SiO2/Si(110) interface, Si atom (bonded to 4 O at 1.58 to 1.74 Å; 2.3 Å from the defect's centre; 3.3 Å into the amorphous SiO2 from the interface) at interstitial H (charge +1; 4.3 Å into the amorphous SiO2 from the interface) in a stack / PBEsol ΔSCF on HSE06 geometries (remark: atoms' shifts narrowly missed their lab check; one small model of the interface; the frozen core made Si's shifts 12% too large in test molecules) / Si 2p core-level shift relative to the same atom in the defect-free structure: 1.44 eV / initial-state part of the defect-induced Si 2p BE shift (same atom, with vs. without the defect): 1.48 eV / ΔEB^final(Si 2p), screening term only, vs. the same atom without the defect: -0.04 eV